Calculated properties

* a-In–Ga–Zn–O with cation ratio In:Ga:Zn = 10:1:1, In atom (bonded to 5 O; 3.58 Å from the defect) at an O vacancy (charge +2; the missing O was bonded to 2 In and 1 Zn; nearest metals Zn at 2.2 Å, In at 2.3 Å, In at 2.9 Å, Ga at 3.0 Å and In at 3.6 Å): DFT-r2SCAN (remark: such values missed their lab check, which had only other elements; a learned potential made the glass) ¹¹⁵In NMR quadrupolar coupling parameter C_Q -167 MHz, EFG tensor asymmetry 0.54
* a-In–Ga–Zn–O with cation ratio In:Ga:Zn = 1:1:2, O atom (bonded to 2 In and 2 Zn; 2.77 Å from the defect) at an O vacancy (charge +2; the missing O was bonded to 2 In, 1 Ga and 1 Zn; nearest metals In at 2.3 Å, Zn at 2.5 Å, Ga at 2.8 Å, In at 2.8 Å and Ga at 3.0 Å): LAK on r2SCAN geometries (remark: such values missed their lab check; a learned potential made the glass) C_Q (e²qQ/h) of ¹⁷O 1.57 MHz
* polar orthorhombic (Pca21) HfO2 with Sr on 3.12% of the cation sites and W on 3.12% of the cation sites, stress-free, one quasi-random Hf30SrWO64 cell, uniform polarization reversal with the polar and spacer layers swapping roles: HSE06 on r2SCAN+rVV10 geometries (remark: not checked against measurements; may be too low, as this method's own top may lie elsewhere; another path to the same state is lower) polarization switching barrier 27.9 meV per formula unit
* Pb-doped AlN (P63mc, 2.78% of Al sites substituted, 1.3×10²¹ cm⁻³), periodic dopants in charge state q = 0, undoped lattice parameters from r2SCAN, w/o SOC: TASK on r2SCAN geometries (remark: not checked against measurements) shift of the lowest minority-spin VBM-derived level upon doping -0.527 eV, spectral weight of the lowest minority-spin level formed by the splitting of the top of the valence band 11 %, doping-induced shift of the second-lowest level of the split valence band edge (minority spin) 0.038 eV, minority-spin spectral weight carried by the second-lowest level arising from the splitting of the valence band maximum (VBM) 84 %